Simulation summary

Compound	Symmetry	expt.	Theory	Result
ZnAlAsSe	R3m, No. 160	-	DFT-r2SCAN	mass per unit volume 4.49 g/cc; energy above the lowest-energy combination of other phases 0 meV per atom; crystal binding energy relative to isolated atoms 3.35 eV atom⁻¹
Mg$_{3}$GaN	Pm$\bar{3}$m, No. 221	-	DFT-r2SCAN	mass per unit volume 3.38 g/cc; energy above the lowest-energy combination of other phases 91 meV per atom; crystal binding energy relative to isolated atoms 3.01 eV atom⁻¹; electronic DOS g(E$_{F}$) 0.27 per eV per atom
MgGa$_{2}$SnN$_{4}$	Pmn2$_{1}$, No. 31	-	r²SCAN+rVV10	mass per unit volume 5.62 g/cc; crystal binding energy relative to isolated atoms 4.43 eV atom⁻¹
HfNi$_{4}$P$_{2}$	P4$_{2}$/mnm, No. 136	-	DFT-r2SCAN	mass per unit volume 9.46 g/cc; energy above the lowest-energy combination of other phases -19 meV per atom; crystal binding energy relative to isolated atoms 5.34 eV atom⁻¹; electronic DOS g(E$_{F}$) 0.77 per eV per atom
HfZrS$_{2}$	R$\bar{3}$m, No. 166	-	r²SCAN+rVV10	mass per unit volume 8.01 g/cc; energy above the lowest-energy combination of other phases 365 meV per atom; crystal binding energy relative to isolated atoms 6.16 eV atom⁻¹; electronic DOS g(E$_{F}$) 0.59 per eV per atom
ZrNi$_{4}$Zn	F$\bar{4}$3m, No. 216	-	DFT-r2SCAN	mass per unit volume 8.61 g/cc; energy above the lowest-energy combination of other phases -24 meV per atom; crystal binding energy relative to isolated atoms 4.68 eV atom⁻¹; electronic DOS g(E$_{F}$) 0.55 per eV per atom
Pt$_{3}$Bi$_{2}$S$_{2}$	I2$_{1}$3, No. 199	-	HSEsol	mass per unit volume 12.07 g/cc; energy above the lowest-energy combination of other phases 79 meV per atom
Ca2InN	Cmcm	Ca2InN (orthorhombic): density = 3.915 g/cm³ (single crystal, 160 K, X-ray density from lattice parameters)	DFT-r2SCAN	mass per unit volume 3.95 g/cc; energy above the lowest-energy combination of other phases -15 meV per atom; crystal binding energy relative to isolated atoms 3.68 eV atom⁻¹; electronic DOS g(E$_{F}$) 0.28 per eV per atom